First-principles data

inverse Heusler Fe$_2$CoGe, Ru replacing Ge, 1 in every 8 substituted | r²SCAN+rVV10 (remark: doubtful) | net spin magnetic moment per cell: 50.06 μ_B
t-zirconium dioxide, Ag replacing Zr, 6.25% Ag-doped | SCAN+rVV10 | net spin magnetic moment per cell: 1 μ_B | largest local magnetic moment (spin contribution): 0.312 μ_B
UPS [No. 129], neutral S antisite on the P site, 24-atom supercell | HISS | net spin magnetic moment per cell: 18.56 μ_B | largest local magnetic moment (spin contribution): 2.135 μ_B
diamond cubic silicon [No. 227], substitutional Co atom, 1 in every 32 substituted | PBEsol | net spin magnetic moment per cell: 0.998 μ_B | largest local magnetic moment (spin contribution): 0.462 μ_B
half-Heusler TiPtGe [F-43m], Ta substituting for Ge, 1 in 8 | AM05 (remark: doubtful: the moment doesn't fit the electron count, so bands are partly filled on this k-mesh) | net spin magnetic moment per cell: 0.844 μ_B | largest local magnetic moment (spin contribution): 0.189 μ_B
Na2SrO2 [P-3m1], La substituting for Sr, 1 in 6 | r²SCAN+D3(BJ) (remark: doubtful) | net spin magnetic moment per cell: 0.055 μ_B | largest local magnetic moment (spin contribution): 0.001 μ_B
ZrOTe [No. 129], I replacing Te, 1 in every 8 substituted | LMBJ (remark: doubtful) | net spin magnetic moment per cell: 1 μ_B
CdSbO$_3$ [No. 146], neutral F in an interstitial position, 30-atom supercell | r2SCAN (remark: doubtful) | net spin magnetic moment per cell: 0.125 μ_B | largest local magnetic moment (spin contribution): 0.023 μ_B
strontium molybdate [No. 14], vanadium replacing Mo, 1 in every 4 substituted | r²SCAN+rVV10 | net spin magnetic moment per cell: 1 μ_B | largest local magnetic moment (spin contribution): 0.649 μ_B
Li$_2$FeBr$_4$ [No. 65], Cr replacing Fe, 1 in every 4 substituted | r²SCAN+rVV10 | net spin magnetic moment per cell: 16 μ_B | largest local magnetic moment (spin contribution): 3.710 μ_B
AgInHfS$_4$ [No. 74], neutral Ag antisite on the Hf site, 56-atom supercell | r²SCAN+rVV10 | net spin magnetic moment per cell: 1 μ_B | largest local magnetic moment (spin contribution): 0.184 μ_B
K2NiF4-type C2S, Sc replacing Ca, 1 in every 18 substituted | r²SCAN+D3(BJ) | net spin magnetic moment per cell: 1 μ_B | largest local magnetic moment (spin contribution): 0.524 μ_B
MoIr$_2$Co [No. 38], neutral Ir vacancy (site 2 of 3), 32-atom supercell | BEEF-vdW (remark: doubtful) | net spin magnetic moment per cell: 3.576 μ_B
InGa4Al2As7 [R3m], neutral Al-on-As antisite (site 5 of 7), 42-atom cell | PBEsol (remark: doubtful: the moment doesn't fit the electron count, so bands are partly filled on this k-mesh) | net spin magnetic moment per cell: 0.990 μ_B | largest local magnetic moment (spin contribution): 0.114 μ_B
Pt$_5$Au [No. 123], Ni replacing Pt (site 3 of 3), 20% Ni-doped | HSE06 (remark: doubtful) | net spin magnetic moment per cell: 2.115 μ_B
Ba$_2$Sc$_2$O$_5$ [No. 123], Sr replacing Sc, 1 in every 8 substituted | optB88-vdW+U | net spin magnetic moment per cell: 0.998 μ_B | largest local magnetic moment (spin contribution): 0.150 μ_B